First-principles data

Sr2Mn4Si3Ge (space group Amm2), at 8 GPa
functional: BEEF-vdW
average DOS within approximately ±0.2 eV of the Fermi level: 0.607 states/eV per atom
near-EF spin polarization: -29.67 %
maximum spin magnetic moment on a single atom: 1.984 μB

Zr2MoGe2 (space group P4/mbm), +1% biaxial strain in the (100) plane
functional: WC
remark: doubtful: the k-mesh, or the interpolation on it, may be too coarse
average DOS within approximately ±0.2 eV of the Fermi level: 0.310 states/eV per atom

La3Zn2Hg4 (space group C2/m)
functional: vdW-DF2
average DOS within approximately ±0.2 eV of the Fermi level: 0.780 states/eV per atom

TaPd2Au (space group I4/mmm)
functional: HSE06
average DOS within approximately ±0.2 eV of the Fermi level: 0.511 states/eV per atom
average Fermi velocity: 4.009 10⁵ m/s
G_Hill: 76.93 GPa
Young's modulus (Voigt–Reuss–Hill average): 206.9 GPa
C11: 278.4 GPa
C12: 215.4 GPa

PbGe3C2 (space group P3m1), -0.75% biaxial strain in the (11-20) plane
functional: PBEsol
average DOS within approximately ±0.2 eV of the Fermi level: 0.144 states/eV per atom
E_strain: 1.088 meV per atom
mean in-plane stress (negative in compression): -1.347 GPa

Au4AgCuAl2 (space group R-3m), +4.5% shear strain between [11-20] and [1-100]
functional: r2SCAN
average DOS within approximately ±0.2 eV of the Fermi level: 0.247 states/eV per atom
E_strain: 4.329 meV per atom
shearing stress: 1.894 GPa

Fe2Ni (space group Immm)
functional: optB86b-vdW
average DOS within approximately ±0.2 eV of the Fermi level: 0.849 states/eV per atom
average Fermi velocity: 3.020 10⁵ m/s
near-EF spin polarization: -50.38 %
maximum spin magnetic moment on a single atom: 2.500 μB

Au2CuIn4 (space group R-3m), on the lattice of Au2CuSn4
functional: r2SCAN+rVV10
average DOS within approximately ±0.2 eV of the Fermi level: 0.375 states/eV per atom

BaLuMn2O6 (space group P4/mmm)
functional: LDA+U+SOC
average DOS within approximately ±0.2 eV of the Fermi level: 0.241 states/eV per atom
maximum spin magnetic moment on a single atom: 2.886 μB
maximum absolute m_orb over all atomic sites: 0.011 μB

Cd3SnTe4 (space group Pm-3m)
functional: rSCAN
average DOS within approximately ±0.2 eV of the Fermi level: 0.176 states/eV per atom

Y3RuZn3Ge2 (space group P-62m)
functional: HSE06
average DOS within approximately ±0.2 eV of the Fermi level: 0.396 states/eV per atom

Ti3Nb3Pt2 (space group R32)
functional: revTPSS
average DOS within approximately ±0.2 eV of the Fermi level: 0.655 states/eV per atom

Sr6IrO (space group P-31m)
functional: r2SCAN
average DOS within approximately ±0.2 eV of the Fermi level: 0.625 states/eV per atom

Al2Ga2N3As (space group P3m1), -1.2% uniaxial strain along [0001]
functional: PBEsol
average DOS within approximately ±0.2 eV of the Fermi level: 0.152 states/eV per atom
E_strain: 1.490 meV per atom
σ (uniaxial, tension positive): -2.773 GPa

NiAs-type niobium monosulfide
functional: PBEsol
average DOS within approximately ±0.2 eV of the Fermi level: 0.663 states/eV per atom
average Fermi velocity: 5.411 10⁵ m/s
G_Hill: 110.5 GPa
Young's modulus (Voigt–Reuss–Hill average): 279.9 GPa
C11: 278.0 GPa
C12: 144.5 GPa

TaZnIn2 (space group P4/mmm)
functional: WC
average DOS within approximately ±0.2 eV of the Fermi level: 0.658 states/eV per atom
average Fermi velocity: 4.963 10⁵ m/s

Ag3Ga (space group Pm-3m)
functional: optPBE-vdW
average DOS within approximately ±0.2 eV of the Fermi level: 0.340 states/eV per atom
average Fermi velocity: 10.57 10⁵ m/s
G_Hill: 17.74 GPa
Young's modulus (Voigt–Reuss–Hill average): 49.44 GPa
C11: 88.11 GPa
C12: 72.29 GPa

Fe6InSb (space group P4/mmm)
functional: PBEsol
average DOS within approximately ±0.2 eV of the Fermi level: 0.926 states/eV per atom
near-EF spin polarization: -43.47 %
maximum spin magnetic moment on a single atom: 2.324 μB
magnetocrystalline anisotropy energy (MAE, easy axis positive): 0.014 meV per atom
Ku: 0.167 MJ/m³
mL (most magnetic element): 0.066 μB

Ag8Li (space group P-3m1), -1.5% uniaxial strain along [0001]
functional: PBEsol
average DOS within approximately ±0.2 eV of the Fermi level: 0.270 states/eV per atom
E_strain: 1.556 meV per atom
σ (uniaxial, tension positive): -1.968 GPa

Sr2WO4 (space group I4/mmm), +3% biaxial strain in the (100) plane
functional: vdW-DF3-opt2
average DOS within approximately ±0.2 eV of the Fermi level: 0.315 states/eV per atom
E_strain: 15.63 meV per atom
mean in-plane stress (negative in compression): 5.914 GPa

RuCu3Al5 (space group I-4m2), -1.2% uniaxial strain along [100]
functional: LDA
average DOS within approximately ±0.2 eV of the Fermi level: 0.460 states/eV per atom

tetramanganese nitride (space group Pm-3m), -1.5% biaxial strain in the (110) plane
functional: HSE06
average DOS within approximately ±0.2 eV of the Fermi level: 0.476 states/eV per atom
near-EF spin polarization: 18.36 %
maximum spin magnetic moment on a single atom: 3.847 μB
measured: unstrained Mn4N (Pm-3m): ordered moment 0.9 μB (for Mn, face-centre Mn site, antiparallel to corner Mn)

In4NSb3 (space group I222)
functional: PBEsol
average DOS within approximately ±0.2 eV of the Fermi level: 0.470 states/eV per atom

PdSn4 (space group Ccce), +2% biaxial strain in the (001) plane
functional: PBEsol
remark: doubtful
average DOS within approximately ±0.2 eV of the Fermi level: 0.380 states/eV per atom
E_strain: 5.013 meV per atom